Computed values

formula, system, theory, remark, result
CH₃OH* → CH₂OH* + H* on Mo(110) precovered with 1.8 CH₂CHCHCH₂/nm², slab cell with a surface area of 1.12 nm², harmonic transition-state theory on r2SCAN+rVV10//rev-vdW-DF2, the same calculation in rev-vdW-DF2 missed its lab check on clean surfaces' barriers; the layer has a lower arrangement that the search missed; any barrier to entering the layer is left out, "log10 of the reaction probability per collision from the gas (300 °C, if the layer doesn't block it) -2.7"
otherwise Cl-covered Si(001)-2×1, "reaction Si3H8(g) → Si3H7* + H* (dissociative adsorption) at the two atoms of one dimer (bare Si and bare Si), 2.36 nm² cell", HSE06-D3(BJ)//r2SCAN+rVV10 with a ωB97M-V cluster correction, not checked against measurements, adsorption energy before reaction (negative if bound) -0.83 eV; reaction energy (from the separated reactants to the product) -2.58 eV